Calculated properties

compound; symmetry; system; theory; remark; magnetic moment [μB/atom]
Sr2TiCoO6; P4/mmm; +1.5% uniaxial strain along [001]; LDA; doubtful: the k-mesh, or the interpolation on it, may be too coarse; 0.17